First-principles data

1. cubic Y2O3 (space group Ia-3), Nb on Y's site, on the 8a site with 6 O neighbours at a mean 2.28 Å, with the pure elements as reservoirs: HSE06 hybrid DFT (remark: a hybrid suits this metal reservoir poorly; not checked against measurements) formation energy (E_F = E_g/2) 1.91 eV, ground-state defect charge for E_F − E_V = E_g/2 2 e, defect formation energy of the +2 charge state for E_F at the valence band edge -3.74 eV, defect formation energy of the +1 charge state for E_F at the valence band edge -0.13 eV, defect formation energy of the 0 charge state for E_F at the valence band edge 4.34 eV, defect formation energy of the -1 charge state for E_F at the valence band edge 9.39 eV
2. ZrO2 (space group P42/nmc), interstitial B atom (B_i), Δμ_i = 0 for all elements, relative to the elemental phases: rev-vdW-DF2 with HSE06 band edges (remark: a lower state may be missing; not checked against measurements) formation energy (E_F = E_g/2) -0.91 eV, ground-state defect charge for E_F − E_V = E_g/2 3 e